## a C vacancy with added 2 H near the interface of SiO2 on the polar faces of 4H-SiC, 3.8 Å into the 4H-SiC from interface 1, the Si face, (0001), of 4H-SiC against SiO2
TASK results
remark: one site in one model; a metastable level in HSE06; the same calculation in HSE06 missed its lab check
0/-1 CTL referenced to the 4H-SiC VBM: 2.81 eV
-1/-2 CTL referenced to the 4H-SiC VBM: 2.61 eV

## subsurface interstitial O under the Si-terminated tetragonal MoSi2(112) surface, the most weakly bound atom of an adsorbed layer of 9.7 O atoms/nm² (8 per cell), with the others left on the surface, most stable site up to 2.15 Å deep
rev-vdW-DF2 results
remark: the layer reconstructs the surface, and other reconstructions may be lower; a whole plane shifted sideways, so it may depend on the slab's size; metastable, as a structure with a displaced host atom lies over 1 eV lower
height of O relative to the top atomic plane of the clean surface: -0.08 Å
nearest-neighbor O–Si distance: 1.67 Å
nearest-neighbor O–Mo distance: 2.17 Å
distance from O to its nearest O neighbor in the adlayer: 2.55 Å
Bader charge of the oxygen atom: -1.56 e

## amorphous mixed oxide of indium, gallium and zinc in the atomic proportions 3:2:1, O atom (bonded to 1 In and 2 Ga; to 2 In and 2 Ga without the defect; 2.35 Å from the defect) at an O vacancy (charge +2; the missing O was bonded to 1 In and 2 Ga; nearest metals Ga at 1.9 Å, Ga at 2.1 Å, In at 2.1 Å, In at 3.3 Å and Ga at 3.5 Å)
r2SCAN results
remark: not checked against measurements; a learned potential made the glass; includes a lasting rearrangement of the glass; without the cell's charged background, about 0.2 eV higher per unit of positive charge; with the core hole its sign may differ
initial-state ΔBE(O 1s) vs. the O mean in the defect-free film: 0.61 eV
initial-state chemical shift of the O 1s XPS binding energy from the same atom's defect-free value: 0.80 eV

## nucleophilic cleavage of the Si–O bond of SiF3–OTi(OH)3, a molecular model of titanium silicate, by the F⁻ ion in water, 1 M etchant, 3 more waters treated explicitly, associative channel
ωB97M-V/SMD//B3LYP-D4 results
remark: this method missed its lab check; includes the metal's uptake of water; the metal may hold too few waters; forms with a further bridge, which can be much lower, were left out
ΔE_elec of the reactant complex vs. separated reactants: -92.6 kJ mol⁻¹
TS1 electronic energy relative to the free reactants (Si-F bond forms): -78.7 kJ mol⁻¹
electronic energy of the first intermediate (adduct) relative to the separated reactants: -108.8 kJ mol⁻¹
relative electronic energy of TS2 (Si–O bond forming, separated reactants = 0): -94.2 kJ mol⁻¹
ΔEel(separated reactants → adduct IM2): -113.4 kJ mol⁻¹
third-step (H transfer) transition-state electronic energy relative to the reactants at infinite separation: -97.9 kJ mol⁻¹

## reaction Hf(CH3O)(MeCp)2(CH3)* → Hf(CH3O)(MeCp)2* + CH3* on Hf/N-terminated HfN(100)
rev-vdW-DF2 results
remark: DFT didn't follow the whole path
hafnium-carbon distance in the activated complex (bond being broken): 4.08 Å
magnitude of the imaginary vibrational wavenumber at the saddle point, slab kept rigid: 178 1/cm
net atomic Bader charges summed over the adsorbate in the transition state: -0.97 e
ZPVE correction to the forward barrier height: 0.02 eV

## reaction Ru(CH3)Cp(CO)2* → RuCp(CO)2* + CH3* on Ru(0001) precovered with 10.1 O per nm², supercell area of 1.59 nm²
optB88-vdW//rev-vdW-DF2 results
remark: the same calculation in rev-vdW-DF2 missed its lab check on clean surfaces' barriers; it binds differently on the clean surface
TS energy shift, covered minus clean surface, gas-referenced: 1.89 eV

## acid hydrolysis of the Ta–O bond in the Ta2O5 cluster model TaO(OH)2-OTaO(OH)2 by aqueous H3O⁺, microsolvated by 2 additional H2O, c(etchant) = 1 mol/L, bond hydrolysis
ωB97M-V/SMD//B3LYP-D4 results
remark: this method missed its lab check; includes the metal's uptake of water; the metal may hold too few waters; forms with a further bridge, which can be much lower, were left out
ΔE_elec of the reactant complex vs. separated reactants: -149.9 kJ mol⁻¹

## amorphous mixed oxide of indium, gallium and zinc in the atomic proportions 2:1:2, O atom (bonded to 1 In, 1 Ga and 2 Zn at 1.84 to 2.21 Å), defect-free, melt-quenched sample 6
LAK on r2SCAN geometries results
remark: such values missed their lab check; a learned potential made the glass
oxygen-17 quadrupolar coupling C_Q: -2.17 MHz

## H-terminated Si(001)-(2×1) under −1.5% in-plane strain, neutral Pb atom on Si's site, 2.29 nm² supercell
rev-vdW-DF2//r2SCAN+rVV10 results
remark: r2SCAN+rVV10 missed its lab check
E_seg(9→6), negative = favourable: -0.02 eV

## gas-phase dissociative electron attachment e⁻ + C5Me5H → C5Me5 + H⁻, parent molecule: pentamethylcyclopentadiene
CCSD(T)//ωB97X-D3(BJ) results
remark: not checked against measurements
thermodynamic energy threshold E_thr at 0 K: 2.66 eV

## dication [Pb(C3H4N2)2(H2O)2]²⁺ in water, distorted seesaw, singlet, ligand bound by 2 ring N, protonated at ring N ×2; ligand, in any protonation state: imidazole
B3LYP-D4/C-PCM with no outer waters results
highest harmonic vibrational frequency: 3832 1/cm

## tantalum disilicide [P6_222], S interstitial migration, stable site: S on an Si site with the Si kicked out, topmost saddle for [001] hopping, S surrounded by 4 Si and 4 Ta, host Si pushed off-site
r2SCAN results
d_min(S-Si): 2.31 Å
d_min(S-Ta): 2.52 Å
S–vacancy distance (vacancy on the nearest ideal Si site): 0.31 Å